DFT results

DFT (PBEsol) predicts that Ag2CuPO4 [P1] (+1.6% uniaxial strain along [001], other dimensions held) has a mean electron effective mass of 1.05 electron masses.
HSE06+D3 predicts that triclinic C7H6ClNO2 [P-1, no. 2] (under 1.5 GPa) (remark: doubtful) has a mean electron effective mass of 4.15 electron masses.
r2SCAN meta-GGA gives monoclinic ordered AlP0.4As0.2Sb0.4 [Cc, no. 9] (remark: doubtful) a mean electron effective mass of 0.32 electron masses.
rVV10 gives triclinic C6H14P4O4Te2 [P-1, no. 2] (under biaxial strain of -1.2% in the (001) plane) a mean electron effective mass of 0.89 electron masses.
r2SCAN meta-GGA predicts that tetragonal Mg4MnSTe4 [I-4, no. 82] (remark: doubtful) has a mean electron effective mass of 0.87 electron masses.
WC predicts that tetragonal BaZrO3 [I4/mcm, no. 140] (+4.5% shear deformation between [100] and [001]) has a mean electron effective mass of 0.49 electron masses.
TASK gives hexagonal CHF3 [P6_3, no. 173] (under 8 GPa) (remark: doubtful) a mean electron effective mass of 4.56 electron masses.
r2SCAN meta-GGA predicts that MgGeO3 ilmenite (+1% axial strain in the [0001] direction) has a mean electron effective mass of 0.35 electron masses.
r2SCAN meta-GGA gives Be2SSe [I-42d] (-1% biaxial strain in the (100) plane) (remark: doubtful) a mean electron effective mass of 0.35 electron masses.
TM gives hexagonal ordered Rb0.5Cs0.5ScS2 [P-6m2, no. 187] a mean electron effective mass of 0.59 electron masses.
AK13 gives monoclinic BeZnSiGeAs4 [C2, no. 5] (C2-type ordering) (remark: doubtful) a mean electron effective mass of 0.25 electron masses.
r2SCAN meta-GGA predicts that Mg2Pb3Se3S2 [Imm2] has a mean electron effective mass of 0.29 electron masses.
BEEF-vdW predicts that orthorhombic SiO2 [P2_12_12_1, no. 19] (under biaxial strain of -1% in the (010) plane) has a mean electron effective mass of 0.54 electron masses. In experiments on SiO2 (amorphous), the electron mass is 0.5 m_e (film, tunnelling effective mass, thermally grown thin oxide, Fowler-Nordheim tunnelling).
DFT (PBEsol) predicts that tetragonal TiGeO4 [I-4, no. 82] (+1.5% biaxial (001) strain at constant perpendicular cell length) has a mean electron effective mass of 2.38 electron masses.
DFT (PBEsol) predicts that Sr8Sn3GeP8 [P1] (on the lattice of Ba8Sn3GeP8) (remark: doubtful) has a mean electron effective mass of 0.47 electron masses.
r2SCAN+D3(BJ) predicts that orthorhombic OF2 [Pnma, no. 62] (under 2 GPa) (remark: doubtful) has a mean electron effective mass of 1.76 electron masses.